- free pair of neutral magnesium and strontium atoms, lowest electronic state found, relative to the separate atoms: scalar-relativistic MP2 (remark: not checked against measurements; less sure, as one determinant describes the pair poorly) interaction energy (1.2 Å apart) 51.05 eV, interaction energy (1.3 Å apart) 36.52 eV, interaction energy (1.4 Å apart) 26.43 eV, interaction energy (1.5 Å apart) 19.50 eV, interaction energy (1.6 Å apart) 14.76 eV, interaction energy (1.8 Å apart) 9.177 eV
- an isolated pair of neutral Ni and Hg atoms, lowest electronic state found, relative to the separate atoms: scalar-relativistic Hartree-Fock (remark: not checked against measurements) interaction energy (0.8 Å apart) 467.6 eV, interaction energy (0.9 Å apart) 288.0 eV, interaction energy (1 Å apart) 183.4 eV, interaction energy (1.1 Å apart) 119.5 eV, interaction energy (1.2 Å apart) 79.44 eV, interaction energy (1.3 Å apart) 53.45 eV
- free pair of neutral silicon and platinum atoms, lowest electronic state found, relative to the separate atoms: scalar-relativistic ωB97M-V (remark: not checked against measurements; lacks spin-orbit coupling, which matters here) interaction energy (0.9 Å apart) 194.8 eV, interaction energy (1 Å apart) 120.4 eV, interaction energy (1.1 Å apart) 73.70 eV, interaction energy (1.2 Å apart) 44.40 eV, interaction energy (1.3 Å apart) 25.61 eV, interaction energy (1.4 Å apart) 13.66 eV
- free pair of neutral potassium and chromium atoms, lowest electronic state found, relative to the separate atoms: scalar-relativistic Hartree-Fock (remark: not checked against measurements) interaction energy (0.2 Å apart) 8751.1 eV, interaction energy (0.25 Å apart) 5505.7 eV, interaction energy (0.3 Å apart) 3611.4 eV, interaction energy (0.35 Å apart) 2450.6 eV, interaction energy (0.4 Å apart) 1707.8 eV, interaction energy (0.45 Å apart) 1230.3 eV